Simulation summary

## non-crystalline TiO$_2$ with 4.1 surface OH groups per square nanometer, reaction [C4H9S]* + MoO2Cl2 → Cl* + [C4H9S]MoO2Cl at a full inhibitor layer of butanethiol (bound by BuSH + OH* → C4H9S* + H2O; 2.7 per nm²), 1.46 nm² cell
r²SCAN+rVV10 results
remark: not checked against measurements; one patch of a glass that a learned potential made
overall reaction energy, separated reactants to separated products: 0.10 eV

## the reaction CoCl2* + SiI3* → CoCl* + SiClI3* on Co/Si-terminated CoSi(100)
rev-vdW-DF2 results
remark: this method puts whole depositions too far uphill; an adsorbate has partly split
ΔE$_r$ (each adsorbed species calculated separately): 0.65 eV